Simulation summary

indium zinc oxide (amorphous, 1 In per 3 Zn), O atom (bonded to 2 In and 2 Zn; 3.89 Å from the defect) at an O vacancy holding two H (charge +2; as one H on metal and a hydroxyl; the missing O was bonded to 4 Zn; nearest metals Zn at 1.9 Å, Zn at 1.9 Å, Zn at 2.1 Å, Zn at 3.2 Å and Zn at 3.4 Å)
functional: LAK on r2SCAN geometries
remark: such values missed their lab check; a learned potential made the glass
C_Q(¹⁷O): 3.94 MHz

amorphous In-Ga-Zn oxide (In:Ga:Zn = 2:1:3), O atom (bonded to 1 In and 2 Ga; 2.74 Å from the defect) at an O vacancy holding one H (charge -1; as H on metal; the missing O was bonded to 1 In and 3 Zn; nearest metals Zn at 2.0 Å, Zn at 2.2 Å, In at 2.2 Å, Zn at 2.4 Å and Zn at 3.2 Å)
functional: LAK on r2SCAN geometries
remark: such values missed their lab check; a learned potential made the glass; it may ionize in a larger cell; metals trap two of the electrons, and in HSE06 such forms are almost never as stable as charge +1
C_Q(¹⁷O): 4.56 MHz

amorphous indium gallium zinc oxide with an atomic ratio of In:Ga:Zn = 1:4:1, O atom (bonded to 2 Ga and 1 Zn; 3.20 Å from the defect) at interstitial H (charge +1; as a hydroxyl; nearest metals Zn at 2.4 Å, In at 2.7 Å, In at 2.8 Å, Zn at 2.9 Å and Ga at 3.2 Å)
functional: r²SCAN
remark: such values missed their lab check; a learned potential made the glass
C_Q(¹⁷O): 4.76 MHz
quadrupolar asymmetry parameter ηQ: 0.55

amorphous indium gallium zinc oxide with an atomic ratio of In:Ga:Zn = 5:1:3, O atom (bonded to 1 In, 1 Ga and 1 Zn; 2.81 Å from the defect) at an O vacancy holding one H (charge +1; as H on metal; the missing O was bonded to 2 In and 2 Zn; nearest metals Zn at 1.9 Å, Zn at 2.0 Å, In at 2.2 Å, In at 2.4 Å and Ga at 3.3 Å)
functional: LAK on r2SCAN geometries
remark: such values missed their lab check; a learned potential made the glass
C_Q(¹⁷O): 4.21 MHz

indium gallium oxide (amorphous, 2 In per 1 Ga), O atom (bonded to 2 In and 1 Ga; 2.79 Å from the defect) at an O vacancy (charge 0; the missing O was bonded to 4 In; nearest metals In at 1.7 Å, In at 1.9 Å, In at 2.3 Å, In at 2.4 Å and Ga at 3.5 Å)
functional: LAK on r2SCAN geometries
remark: such values missed their lab check; a learned potential made the glass; it may ionize in a larger cell
C_Q(¹⁷O): 3.26 MHz

amorphous In-Ga oxide (In:Ga = 1:5), O atom (bonded to 3 Ga; 3.31 Å from the defect) at an O vacancy (charge +2; the missing O was bonded to 3 Ga; nearest metals Ga at 2.2 Å, Ga at 2.6 Å, Ga at 2.9 Å, Ga at 3.1 Å and Ga at 3.1 Å)
functional: HSE06 on r2SCAN geometries
remark: such values missed their lab check; a learned potential made the glass
C_Q(¹⁷O): 5.39 MHz

amorphous In-Ga-Zn oxide (In:Ga:Zn = 1:2:1), O atom (bonded to 2 Ga and 1 Zn at 1.79 to 2.02 Å), defect-free, quenched sample 8
functional: r2SCAN with semicore states
remark: such values missed their lab check; a learned potential made the glass
C_Q(¹⁷O): -5.16 MHz

amorphous indium gallium zinc oxide with an atomic ratio of In:Ga:Zn = 10:1:1, O atom (bonded to 2 In and 2 Zn; 2.93 Å from the defect) at an O vacancy (charge +2; the missing O was bonded to 2 In and 2 Zn; nearest metals Zn at 2.2 Å, In at 2.3 Å, In at 2.5 Å, Zn at 2.5 Å and In at 3.4 Å)
functional: HSE06 on r2SCAN geometries
remark: such values missed their lab check; a learned potential made the glass
C_Q(¹⁷O): -2.23 MHz

amorphous indium gallium zinc oxide with an atomic ratio of In:Ga:Zn = 2:3:1, O atom (bonded to 2 In, 1 Ga and 1 Zn; 2.87 Å from the defect) at an O vacancy (charge +2; the missing O was bonded to 2 In, 1 Ga and 1 Zn; nearest metals In at 2.3 Å, Zn at 2.3 Å, In at 2.9 Å, Ga at 2.9 Å and Ga at 3.4 Å)
functional: LAK on r2SCAN geometries
remark: such values missed their lab check; a learned potential made the glass
C_Q(¹⁷O): 3.16 MHz

indium gallium oxide (amorphous, 1 In per 2 Ga), O atom (bonded to 2 In and 2 Ga at 1.86 to 2.62 Å), defect-free, melt-quenched sample 3
functional: r2SCAN with semicore states
remark: such values missed their lab check; a learned potential made the glass
C_Q(¹⁷O): -2.74 MHz

amorphous In2O3, O atom (bonded to 4 In; 2.61 Å from the defect) at an O vacancy with one H 3.3 Å away (charge -1; as H on metal; the missing O was bonded to 3 In; the metals nearest to the vacant site are In at 1.4 Å, In at 1.9 Å, In at 2.3 Å, In at 3.1 Å and In at 3.8 Å)
functional: r²SCAN
remark: such values missed their lab check; a learned potential made the glass; metals trap two of the electrons, and in HSE06 such forms are almost never as stable as charge +1; the sign means little, as η is near 1
C_Q(¹⁷O): -2.15 MHz
quadrupolar asymmetry parameter ηQ: 0.98

indium gallium oxide (amorphous, 1 In per 1 Ga), O atom (bonded to 3 In at 2.04 to 2.10 Å), defect-free, melt-quenched sample 6
functional: r2SCAN with semicore states
remark: such values missed their lab check; a learned potential made the glass
C_Q(¹⁷O): 5.07 MHz

indium zinc oxide (amorphous, 1 In per 2 Zn), O atom (bonded to 2 In and 2 Zn; 2.76 Å from the defect) at interstitial H (charge +1; as a hydroxyl; nearest metals Zn at 2.2 Å, In at 2.5 Å, In at 2.7 Å, Zn at 2.8 Å and Zn at 2.9 Å)
functional: LAK on r2SCAN geometries
remark: such values missed their lab check; a learned potential made the glass
C_Q(¹⁷O): 2.73 MHz

amorphous Ga-Zn oxide (Ga:Zn = 5:1), O atom (bonded to 2 Ga and 1 Zn; 2.67 Å from the defect) at an O vacancy with one H 4.0 Å away (charge +1; as H on metal; the missing O was bonded to 3 Ga; the metals nearest to the vacant site are Ga at 1.7 Å, Ga at 2.1 Å, Ga at 2.4 Å, Ga at 3.0 Å and Ga at 3.4 Å)
functional: HSE06 on r2SCAN geometries
remark: such values missed their lab check; a learned potential made the glass; includes a lasting rearrangement of the glass
C_Q(¹⁷O): -5.69 MHz

amorphous InGaZnO4 (cooled at 270 K/ps), O atom (bonded to 1 In, 2 Ga and 1 Zn; 3.05 Å from the defect) at an O vacancy with one H 2.7 Å away (charge -1; as H on metal; the missing O was bonded to 1 In, 1 Ga and 1 Zn; the metals nearest to the vacant site are In at 1.3 Å, Ga at 1.6 Å, Zn at 2.7 Å, In at 3.1 Å and Ga at 3.4 Å)
functional: HSE06 on r2SCAN geometries
remark: such values missed their lab check; a learned potential made the glass; metals trap two of the electrons, and in HSE06 such forms are almost never as stable as charge +1; the sign means little, as η is near 1
C_Q(¹⁷O): -2.60 MHz

amorphous indium gallium zinc oxide with an atomic ratio of In:Ga:Zn = 3:1:2, O atom (bonded to 3 In and 1 Ga; 2.42 Å from the defect) at an O vacancy holding two H (charge 0; as two H on metals; the missing O was bonded to 1 In and 2 Zn; nearest metals Zn at 2.0 Å, In at 2.0 Å, Zn at 2.3 Å, In at 3.2 Å and Ga at 3.5 Å)
functional: HSE06 on r2SCAN geometries
remark: such values missed their lab check; a learned potential made the glass
C_Q(¹⁷O): -3.64 MHz

amorphous Ga2O3, O atom (bonded to 3 Ga; 2.54 Å from the defect) at an O vacancy (charge +2; the missing O was bonded to 3 Ga; nearest metals Ga at 1.4 Å, Ga at 2.0 Å, Ga at 2.3 Å, Ga at 2.7 Å and Ga at 3.3 Å)
functional: r²SCAN
remark: such values missed their lab check; a learned potential made the glass; the sign means little, as η is near 1
C_Q(¹⁷O): 5.13 MHz
quadrupolar asymmetry parameter ηQ: 0.91

amorphous In-Ga-Zn oxide (In:Ga:Zn = 3:2:1), O atom (bonded to 2 In and 1 Ga; 2.32 Å from the defect) at interstitial H (charge +1; as a hydroxyl; nearest metals In at 2.3 Å, In at 2.5 Å, In at 2.6 Å, Zn at 2.7 Å and In at 2.8 Å)
functional: LAK on r2SCAN geometries
remark: such values missed their lab check; a learned potential made the glass
C_Q(¹⁷O): 5.18 MHz

gallium zinc oxide (amorphous, 1 Ga per 5 Zn), O atom (neighbours Ga at 1.91 Å (which has 3 O), Zn at 2.00 Å (4 O), Zn at 2.00 Å (4 O), Zn at 2.17 Å (4 O); 2.48 Å from the defect) at an O vacancy (charge 0; the missing O was bonded to 1 Ga and 3 Zn; nearest metals Ga at 1.4 Å, Zn at 1.7 Å, Zn at 2.0 Å, Zn at 2.3 Å and Zn at 3.4 Å)
functional: LAK on r2SCAN geometries
remark: such values missed their lab check; a learned potential made the glass
C_Q(¹⁷O): -3.04 MHz
quadrupolar asymmetry parameter ηQ: 0.69

indium zinc oxide (amorphous, 2 In per 1 Zn), O atom (bonded to 3 In and 1 Zn; 2.61 Å from the defect) at interstitial H (charge -1; as H on metal; nearest metals In at 1.9 Å, In at 1.9 Å, In at 2.5 Å, In at 3.1 Å and In at 3.4 Å)
functional: LAK on r2SCAN geometries
remark: such values missed their lab check; a learned potential made the glass; the structure isn't a minimum in HSE06; usually not the lowest form at this charge; includes a lasting rearrangement of the glass
C_Q(¹⁷O): 3.03 MHz

amorphous In-Zn oxide (In:Zn = 1:5), O atom (bonded to 2 In and 1 Zn; 3.03 Å from the defect) at an O vacancy (charge 0; the missing O was bonded to 2 In and 2 Zn; nearest metals In at 1.2 Å, Zn at 2.0 Å, In at 2.5 Å, Zn at 2.7 Å and Zn at 3.6 Å)
functional: r²SCAN
remark: such values missed their lab check; a learned potential made the glass
C_Q(¹⁷O): 4.46 MHz
quadrupolar asymmetry parameter ηQ: 0.26

gallium zinc oxide (amorphous, 2 Ga per 1 Zn), O atom (bonded to 3 Ga at 1.81 to 1.92 Å), defect-free, melt-quenched sample 7
functional: r2SCAN with semicore states
remark: such values missed their lab check; a learned potential made the glass
C_Q(¹⁷O): 5.32 MHz

amorphous indium gallium zinc oxide with an atomic ratio of In:Ga:Zn = 4:1:1, O atom (bonded to 1 In and 2 Ga; to 2 In and 2 Ga without the defect; 2.81 Å from the defect) at an O vacancy (charge +2; the missing O was bonded to 3 In and 1 Ga; nearest metals Ga at 2.3 Å, In at 2.6 Å, In at 2.6 Å, In at 2.6 Å and Zn at 2.7 Å)
functional: LAK on r2SCAN geometries
remark: such values missed their lab check; a learned potential made the glass
C_Q(¹⁷O): 4.44 MHz

amorphous In-Ga-Zn oxide (In:Ga:Zn = 1:3:6), O atom (bonded to 2 Ga and 1 Zn; 3.65 Å from the defect) at interstitial H (charge -1; as a hydroxyl; nearest metals Ga at 2.5 Å, Zn at 2.7 Å, Ga at 2.8 Å, Zn at 2.9 Å and In at 2.9 Å)
functional: HSE06 on r2SCAN geometries
remark: such values missed their lab check; a learned potential made the glass; metals trap two of the electrons, and in HSE06 such forms are almost never as stable as charge +1; includes a lasting rearrangement of the glass
C_Q(¹⁷O): 4.73 MHz

amorphous indium gallium zinc oxide with an atomic ratio of In:Ga:Zn = 3:1:1, O atom (bonded to 2 In and 1 Ga at 1.83 to 2.25 Å), defect-free, melt-quenched sample 5
functional: r2SCAN with semicore states
remark: such values missed their lab check; a learned potential made the glass
C_Q(¹⁷O): -5.44 MHz

amorphous In-Zn oxide (In:Zn = 5:1), O atom (bonded to 4 In; 3.09 Å from the defect) at interstitial H (charge -1; as a hydroxyl; nearest metals In at 2.5 Å, In at 2.6 Å, In at 2.6 Å, In at 2.8 Å and In at 2.9 Å)
functional: HSE06 on r2SCAN geometries
remark: such values missed their lab check; a learned potential made the glass; it may ionize in a larger cell; metals trap two of the electrons, and in HSE06 such forms are almost never as stable as charge +1
C_Q(¹⁷O): 3.14 MHz